gaseous GeMeBr3, name: tribromo(methyl)germane; CCSD(T)//ωB97X-D3(BJ) (remark: not checked against measurements); vertical ionisation energy (VIE): 10.56 eV; adiabatic ionization energy: 10.02 eV; vertical first electron affinity: 0.27 eV; EA_ad: 1.51 eV; VDE (anion): 2.94 eV
clean (0001) surface of ruthenium, reaction Hf(MeCp)2Me(OMe) → C14H19HfO* + H* (by C-H scission; Hf(MeCp)2Me(OMe) = methoxo(methyl)bis(methylcyclopentadienyl)hafnium) at a full inhibitor layer of (dimethylamino)trimethylsilane (bound by SiMe3(NMe2) → SiC5H14N* + ½ H2; 1.9 per nm²), less one molecule per cell,, 1.57 nm² of surface per supercell; r2SCAN+rVV10 (remark: not checked against measurements; an unconfirmed saddle; other bonds change too; the inhibitors move aside, over an unknown barrier); TS energy relative to separated reactants: -1.68 eV; ΔE‡ shift of the TS level by the inhibitor (inhibited − uninhibited, best site on each): 0.64 eV
Si0.5Ge0.5(100)-(2×1) slab with one Cl adsorbed on each atom of the surface dimers, reaction Cl* + SiH2Cl2 → H* + SiHCl3, 1.22 nm² of surface per supercell; optB88-vdW//r2SCAN+rVV10 (remark: not checked against measurements; one random arrangement of the alloy); reaction energy to the adsorbed products, relative to the separated reactants: -0.62 eV; reaction energy between isolated reactants and isolated products: -0.20 eV; product desorption energy: 0.43 eV
gaseous TaCl4Br, name: bromotetrachlorotantalum; binary-encounter-Bethe (BEB) theory on Hartree-Fock orbitals with an ωB97M-V threshold (remark: not checked against measurements; Hartree-Fock's electronic state may differ from DFT's); total ionization cross section at an incident electron energy of 12 eV: 0.164 Å²; total ionization cross section at an incident electron energy of 15 eV: 1.80 Å²; total ionization cross section at an incident electron energy of 20 eV: 6.65 Å²; total ionization cross section at an incident electron energy of 30 eV: 12.9 Å²; total ionization cross section at an incident electron energy of 50 eV: 17.9 Å²; total ionization cross section at an incident electron energy of 70 eV: 18.9 Å²
single Ag adatom on a pseudomorphic Ag monolayer on Mo(110); RPBE (remark: not checked against measurements; the clean slab's structure differs between functionals; the added element's arrangement is assumed); hopping diffusion barrier E_hop along the lowest-barrier direction: 0.151 eV
cobalt metal in Fm-3m, suspended (100)-oriented film, 0.52 nm in thickness,, 3-layer slab at 300 K, current in the [001] direction; r2SCAN on rescaled PBEsol geometries (remark: not checked against measurements); Sharvin conductance per unit width with EF shifted by -0.2 eV: 8.33 G₀/nm; Sharvin conductance per unit width with EF shifted by -0.1 eV: 7.76 G₀/nm; Sharvin conductance per unit width with EF shifted by +0.1 eV: 7.93 G₀/nm; Sharvin conductance per unit width with EF shifted by +0.2 eV: 7.97 G₀/nm
an adlayer of OH on Al/Ni-terminated NiAl(110), 0.94 nm² cell; rev-vdW-DF2 (remark: not checked against measurements; the surface itself rearranges); mean formation energy per adsorbate at 12.8 per nm², against H2O(g) and H2(g): -0.94 eV; mean formation energy per adsorbate at 14.9 per nm², against H2O(g) and H2(g): -0.90 eV
first intermediate in the aqueous cleavage of the Si-O bond of SiH(OH)2-OSiH3 (a cluster model of hydrogen silsesquioxane) by water (helped by H3PO4), 3 further explicit waters, etchant at 1 mol/L, associative path; at this point: adduct; ωB97M-V/SMD//B3LYP-D4; WBI of the Si–O bond to the leaving group: 0.60; q_IAO(central Si): 1.64 e; IAO charge on the leaving O: -1.04 e
low-density amorphous InGaZnO4 (5.24 g/cm³), Zn atom (bonded to 4 O; 2.40 Å from the defect) at an O vacancy (charge +2; the missing O was bonded to 1 In, 1 Ga and 1 Zn; nearest metals In at 2.3 Å, Zn at 2.4 Å, Ga at 2.8 Å, In at 3.1 Å and Ga at 3.4 Å); HSE06 on r2SCAN geometries (remark: such values missed their lab check; a learned potential made the glass); ⁶⁷Zn quadrupolar coupling constant C_Q: 40.9 MHz
electron-induced heterolytic cleavage GaFCl → GaF⁺ + Cl⁻ in the gas phase; CCSD(T)//ωB97X-D3(BJ) (remark: not checked against measurements); reaction threshold energy from thermochemistry at 0 K: 8.89 eV
the second transition state in the aqueous cleavage of the Si-O bond of SiF3-OGe(OH)3 (a cluster model of SiGe's oxide) by water, 3 further explicit waters, in pure water, associative path; at this point: H transfer; ωB97M-V/SMD//B3LYP-D4; WBI of the Si–O bond to the leaving group: 0.70; q_IAO(central Si): 2.02 e; IAO charge on the leaving O: -0.98 e
amorphous phase of In-Ga-Zn-O with 1:1:4 cation stoichiometry, O atom (bonded to 1 In, 1 Ga and 2 Zn at 1.87 to 2.23 Å), no defects, quench #3; r2SCAN with semicore states (remark: such values missed their lab check; a learned potential made the glass); ¹⁷O C_Q: 2.66 MHz
titanium monoaluminide in P4/mmm, free-standing [110] NW (diameter 0.6 nm), indices of the four-atom cell, 5 atoms per repeat, as Al3Ti2; PBEsol on rescaled r2SCAN geometries (remark: this method missed its lab check on elements' work functions); electron work function: 4.15 eV
t-phase (P42/nmc) Hf0.5Zr0.5O2 with Gd and Sc dopants on 6.25% and 6.25% of the cation sites and compensating vacancies on 3.12% of the O sublattice, fully relaxed Hf14Zr14Gd2Sc2O62 supercell, one special quasi-random structure; r2SCAN+rVV10 (remark: this method missed its lab check; the polar phase is strongly distorted); ΔE relative to the polar Pca2_1 phase: -5.3 meV per formula unit
reorganized amorphous SiO2 surface with OH termination after HCl adsorption to a coverage of 4.1 nm⁻², periodic surface cell, 1.45 nm² in area; r2SCAN+rVV10 (remark: a rebuilt layer, which a real surface needn't reach; one patch of a glass that a learned potential made); ⟨q_Bader⟩ before modification, surface Si sites taking up 1 added Cl: 3.35 e; final-state mean Bader charge of surface silicon bonded to 1 added Cl: 3.29 e; mean Si–O back-bond length before modification, for back bonds that stay intact, surface Si bonded to 1 of the added Cl: 1.655 Å; average backbond length to O after the modification for surface Si bound to 1 of the added Cl (intact backbonds only): 1.600 Å
bixbyite indium sesquioxide, Cu_In, charge 0, spin 1, on the In site with 6 O at a mean 2.18 Å, about S6 symmetry, nucleus: In with 6 O at 2.14 to 2.23 Å, 6.36 Å from the atom with the most spin, mean of 6 alike; HSE06 (remark: the sign means little, as η is near 1); quadrupolar coupling constant CQ of ¹¹⁵In: 103 MHz; quadrupolar asymmetry parameter ηQ: 0.98